Within r2SCAN with HSE06 band edges, a F substitutional on Se in La2O2Se (lanthanum oxyselenide) (P-3m1) (at the allowed chemical potentials that minimize its formation energy) (remark: further charges may be stable) is found to have a formation energy with Fermi level in mid gap of -0.58 eV.